Calculations on Ni3Pd [Cmmm] (at 8 GPa) with MEAM (force field) yield an average volume per atom of 12 Å^3/atom.